Calculated properties

Crystal & Space group & Method & Average volume per atom [Å³/atom] \\
\hline
Pb₃SnO₆ & R3̄ & DFT (r2SCAN) & 14 \\